formula & symmetry & case & method & remark & result \\
\hline
monoclinic InGaSe$_{2}$ & #6 & - & PET-OMat-S+D3(BJ) (machine-learned potential) & - & formation enthalpy -0.50 eV atom⁻¹ \\
TiSiC2 & P3m1 & (11-20) surface, 4.9 Å film & RPBE & doubtful: it includes the strain energy of another functional's geometry & γ$_{surf}$ 1.81 J/m2 \\
rhombohedral HfZr$_{3}$TiN$_{5}$ & #160 & neutral vacancy on the N sublattice ($\mathrm{V_{N}}$) (site 2 of 5), 40-site supercell & PBE & - & density of states within about 0.4 eV of the Fermi energy 0.341 states/eV per atom \\
(100)-oriented orthorhombic Ti$_{2}$VMoN$_{2}$ surface & #44 & 6.0 Å thick film & PET-OMAD-S (machine-learned potential) & - & γ$_{surf}$ 2.06 J/m2 \\
orthorhombic HfSnS$_{4}$ & #74 & P atom occupying a S lattice site ($\mathrm{P_{S}}$) (next to 1 Hf and 2 Sn), 1 out of 16 & PBE & - & substitution energy E$_{sub}$ 1.89 eV \\
rhombohedral PbGeSTe & #160 & As atom occupying a Te lattice site ($\mathrm{As_{Te}}$), with 25% arsenic & r2SCAN & - & a-axis lattice constant 4.093 angstrom; cell length c 22.47 angstrom; average nearest-neighbor distance at the 3-coordinate dopant site 2.559 angstrom; change in cell volume per atom -2.400 % \\
(010)-oriented monoclinic In$_{2}$AlPAs$_{2}$ surface & #8 & 4.2 Å thick film & PBE0@PBE & - & computed E$_{gap}$ 3.16 eV \\
zinc thiogallate (ZnGa$_{2}$S$_{4}$) & - & Cu atom occupying a Zn lattice site ($\mathrm{Cu_{Zn}}$) in a sheet, 1 out of 4 & r²SCAN+D4 & - & electron work function 5.04 eV \\